1. Ba2ScBiO6 (P4/mmm): MACE-MPA-0 (machine-learned potential) (remark: without LO-TO splitting) highest optical phonon frequency at Γ 567 cm-1
2. CoNiSn2 (P4/mmm): DFT (PBE) (remark: without LO-TO splitting) highest optical phonon frequency at Γ 166 cm-1
3. MgPbZn4S6 (R3m): PET-OMat-S (machine-learned potential) (remark: without LO-TO splitting) highest optical phonon frequency at Γ 367 cm-1
4. Co3Fe (C2/m): MACE-MPA-0 (machine-learned potential) (remark: without LO-TO splitting) highest optical phonon frequency at Γ 221 cm-1
5. TiCoCu2Al2 (Amm2): PET-OMat-S (machine-learned potential) (remark: without LO-TO splitting) highest optical phonon frequency at Γ 345 cm-1
6. BiSbSTe2, freestanding sheet: revPBE+D3(BJ) (remark: without LO-TO splitting) highest optical phonon frequency at Γ 233 cm-1
7. NbCoPb (F-43m), +4.5% (110) biaxial strain, out-of-plane dimension fixed: DFT (PBEsol) (remark: without LO-TO splitting) highest optical phonon frequency at Γ 207 cm-1
8. GeSi2C3 (P6_3mc), in the TiSi2C3 lattice: DFT (PBEsol) (remark: without LO-TO splitting) highest optical phonon frequency at Γ 874 cm-1
9. RbKCl2 (P4/mmm), -0.8% uniaxial strain along [001]: DFT (PBE) (remark: without LO-TO splitting) highest optical phonon frequency at Γ 173 cm-1
10. CuPt-ordered GaAlAs2 (R3m), +3% uniaxial strain along [0001], other dimensions held: DFT (PBE) (remark: without LO-TO splitting) highest optical phonon frequency at Γ 335 cm-1
11. InS (indium monosulfide), freestanding sheet, in the InSe lattice: DFT (PBEsol) (remark: without LO-TO splitting) highest optical phonon frequency at Γ 266 cm-1
12. LiTaF3 (P6_3/mmc): DFT (PBE) (remark: without LO-TO splitting) highest optical phonon frequency at Γ 564 cm-1
13. Sn2SiGeSe8 (Pmmm): MACE-MPA-0 (machine-learned potential) (remark: without LO-TO splitting) highest optical phonon frequency at Γ 222 cm-1
14. 1T-titanium diselenide, (0001) biaxial strain, ε = -1.5%: DFT-LDA (remark: without LO-TO splitting) highest optical phonon frequency at Γ 324 cm-1
15. Au2In (P63/mmc): MACE-MPA-0 (machine-learned potential) (remark: without LO-TO splitting) highest optical phonon frequency at Γ 135 cm-1
16. Zr3GeO8 (Pmmm): rigid-ion Morse (force field) (remark: without LO-TO splitting) highest optical phonon frequency at Γ 1015 cm-1